First-principles data

[r2SCAN+rVV10] Sr6ZnN (C2/m, No. 12): N quadrupolar coupling constant C_Q (absolute value) = 0.145 MHz, position of the highest-frequency peak in the nitrogen NQR spectrum = 0.138 MHz
[DFT (r2SCAN)] CaIr2Zn4 (I4/mmm, No. 139): Ir quadrupolar coupling constant C_Q (absolute value) = 637 MHz, position of the highest-frequency peak in the iridium NQR spectrum = 318 MHz
[DFT (r2SCAN)] Ca2AuO2Cl (R-3m): Au quadrupolar coupling constant C_Q (absolute value) = 596 MHz, position of the highest-frequency peak in the gold NQR spectrum = 298 MHz
[r2SCAN+rVV10] KAuSe2 (P4/mbm, No. 127): Au quadrupolar coupling constant C_Q (absolute value) = 291 MHz, position of the highest-frequency peak in the gold NQR spectrum = 149 MHz
[DFT (r2SCAN)] CsIr2As2 (I4/mmm): Ir quadrupolar coupling constant C_Q (absolute value) = 225 MHz, position of the highest-frequency peak in the iridium NQR spectrum = 112 MHz
[DFT (r2SCAN)] Sr7CaIr2O12 (R32, No. 155): Ir quadrupolar coupling constant C_Q (absolute value) = 566 MHz, position of the highest-frequency peak in the iridium NQR spectrum = 295 MHz
[DFT (r2SCAN)] Ca3Au2Pb3 (P-62m, No. 189): Au quadrupolar coupling constant C_Q (absolute value) = 429 MHz, position of the highest-frequency peak in the gold NQR spectrum = 214 MHz, quadrupole asymmetry parameter for lead = 0.12
[r2SCAN+rVV10] Mg2AuInSe4 (I-42m, No. 121): Au quadrupolar coupling constant C_Q (absolute value) = 35.5 MHz, position of the highest-frequency peak in the gold NQR spectrum = 17.7 MHz
[r2SCAN+rVV10] BaAuScSe3 (P21/m, No. 11): Au quadrupolar coupling constant C_Q (absolute value) = 168 MHz, position of the highest-frequency peak in the gold NQR spectrum = 84.3 MHz
[DFT (r2SCAN)] CuAuAl (I4mm, No. 107): Au quadrupolar coupling constant C_Q (absolute value) = 304 MHz, position of the highest-frequency peak in the gold NQR spectrum = 152 MHz
[DFT (r2SCAN)] HfIr (P21/m): Ir quadrupolar coupling constant C_Q (absolute value) = 144 MHz, position of the highest-frequency peak in the iridium NQR spectrum = 76.6 MHz
[DFT (r2SCAN)] BaRuIrSi2 (I-4m2, No. 119): Ru quadrupolar coupling constant C_Q (absolute value) = 52.8 MHz, position of the highest-frequency peak in the ruthenium NQR spectrum = 15.8 MHz, V_zz at the Ir nucleus = 21.8 ×10²¹ V/m², quadrupole asymmetry parameter for iridium = 0.00, Ir quadrupolar coupling constant C_Q (absolute value) = 431 MHz, position of the highest-frequency peak in the iridium NQR spectrum = 215 MHz
[r2SCAN+rVV10] CuAu2InTe4 (I-42m): Au quadrupolar coupling constant C_Q (absolute value) = 58.6 MHz, position of the highest-frequency peak in the gold NQR spectrum = 29.3 MHz
[DFT (r2SCAN)] HfAu4 (I4/m, No. 87): Au quadrupolar coupling constant C_Q (absolute value) = 60.0 MHz, position of the highest-frequency peak in the gold NQR spectrum = 31.2 MHz
[DFT (r2SCAN)] CeIr3B2 (P6/mmm): B quadrupolar coupling constant C_Q (absolute value) = 0.078 MHz, position of the highest-frequency peak in the boron NQR spectrum = 0.039 MHz
[DFT (r2SCAN)] La2Cu3AuSn4 (P-4m2, No. 115): Au quadrupolar coupling constant C_Q (absolute value) = 97.7 MHz, position of the highest-frequency peak in the gold NQR spectrum = 48.8 MHz